{"compound": "Ca₄PrTb₃Al₄Te₁₆", "space_group": "P1", "method": "DFT-HSE06", "remark": "4f levels left out", "theoretical bandgap energy [eV]": 1.87}